r2SCAN meta-GGA gives Ni6 Sn1 Ta1 (No. 123) an interband contribution to ε2 at 0.5 eV of 19, an interband contribution to ε2 at 0.75 eV of 42, an interband contribution to ε2 at 1 eV of 70, an interband contribution to ε2 at 1.25 eV of 51, an interband contribution to ε2 at 1.5 eV of 52 and an interband contribution to ε2 at 2 eV of 27.